First-principles data

1. TaNb2W2Mo (Cmmm): r2SCAN density of states within about 0.2 eV of the Fermi level 0.693 states/eV per atom
2. Mg3Ir2Cu (Cmmm), (100) surface, 8.6 Å film: LDA density of states within about 0.2 eV of the Fermi level 0.426 states/eV per atom
3. Cu5 Pt6 Sb1 (Immm): PET-OMat-S (machine-learned potential) energy of formation -0.20 eV/atom
4. Mn1 S4 Y2 (Cmc2_1): PBEsol (remark: not the ground state; doubtful: the moment doesn't fit the electron count, so bands are partly filled on this k-mesh) density of states within about 0.4 eV of the Fermi level 0.220 states/eV per atom, spin polarisation near the Fermi level 81.23 %, largest spin moment on one atom 4.222 μB
5. Y5InGa2 (Fmmm), Hg substituting for In, 1 in 4: PBEsol substitution energy 0.06 eV
6. Ba2CuO3 (Immm), As substituting for O (next to 2 Cu), 1 in 15: r2SCAN density of states within about 0.4 eV of the Fermi level 0.206 states/eV per atom
7. Mg1 Mo1 Rh2 (P4/mmm), neutral rhodium antisite on the molybdenum site (RhMo), 32-atom cell: r2SCAN mean outward shift of the defect site's first shell of neighbours -0.012 Å, largest shift of a host atom 0.018 Å
8. Cl3 H1 Mn1 (P-1), neutral chlorine vacancy (VCl) (site 2 of 3), 30-atom cell, from the pure elements: rVV10 (remark: not the ground state; doubtful: this method may have relaxed the cell to another structure than the given one) defect formation energy 3.65 eV
9. Be3 Ge2 Li6 Si1 (Imm2): r2SCAN hole mass (harmonic mean over directions) 0.117 m_e, shear modulus (Hill average) 59.93 GPa, Young's modulus (Hill average) 136.4 GPa, highest zone-centre vibration of the computed cell 504.8 cm⁻¹, energy of mixing from Li2BeSi and Li2BeGe in the F-43m structure -0.067 meV/atom, Poisson's ratio (Hill average) 0.138
10. B2 Co5 Ti3 (P4/mbm), neutral titanium vacancy (VTi) (8-fold site), 40-atom cell, from the pure elements: BLYP (remark: doubtful: it includes the strain energy of another functional's geometry) defect formation energy 1.73 eV
11. Au1 Rh2 Y2 (100) (P4/mbm), 7.1 Å film: HSE06 density of states within about 0.2 eV of the Fermi level 0.348 states/eV per atom
12. Al1 Ga3 P4 (P3m1), neutral gallium vacancy (VGa) (site 6 of 6), 48-atom cell, from the pure elements: PBEsol (remark: doubtful) defect formation energy 4.40 eV